First-principles data

crystal	symmetry	measured	functional	calculated band gap [eV]
ordered Sn0.5Si0.5O2	No. 164	-	PBE	1.7
Zn2GeTe3	P3m1	-	GW (G0W0@PBE)	1.3
cubic thallium(I) bromide	No. 221	band gap = 2.68 eV (CsCl type)	r²SCAN	2.3
CuAlAsCl	R3m	-	r2SCAN+rVV10	0.0